compound & system & theory & remark & result \\
\hline
a-InGaZnO (In:Ga:Zn = 2:1:3) & In atom (bonded to 5 O at 2.09 to 2.19 Å), defect-free, quenched sample 7 & LAK on r2SCAN geometries & such values missed their lab check, which had only other elements; a learned potential made the glass & C_Q (e²qQ/h) of ¹¹⁵In 147 MHz \\
amorphous In-Ga-O with In:Ga = 1:5 & O atom (bonded to 3 Ga; 3.93 Å from the defect) at interstitial H (charge -1; as H on metal; nearest metals Ga at 1.6 Å, Ga at 1.9 Å, Ga at 2.6 Å, Ga at 2.9 Å and Ga at 3.0 Å) & LAK on r2SCAN geometries & such values missed their lab check; a learned potential made the glass; usually not the lowest form at this charge & ¹⁷O C_Q 5.31 MHz \\
cubic Y2O3 & Sc_Y defect, charge +1, spin 1/2, on the Y site with 6 O at a mean 2.28 Å, about C1 symmetry, nucleus: Sc with 6 O at 2.07 to 2.29 Å, part of the defect, 2.29 Å from the atom with the most spin & hybrid DFT (HSE06) & transition-metal guests' couplings missed their lab check & A(⁴⁵Sc) principal value of smallest magnitude -10.6 MHz; ⁴⁵Sc A-tensor principal component of intermediate magnitude -11.1 MHz; largest-magnitude principal value of the ⁴⁵Sc hyperfine tensor -11.6 MHz; ⁴⁵Sc hyperfine A_iso (core-polarization term) 1.32 MHz \\
tin at the coincidence-lattice interface of iridium (111) with the (0001) face of β-phase Si3N4 & one solute atom per 1.60 nm², matched at 25:3 surface cells, rotated by 30°, Si3N4 strained by 3.2% and 3.2% & DFT (r2SCAN) & not checked against measurements; an idealized interface, with no sites tried inside the Si3N4; the fracture surfaces are metastable & surface segregation energy E_seg^surf relative to substitution in bulk Ir, solute on the Ir fracture surface (negative if bound) -2.18 eV \\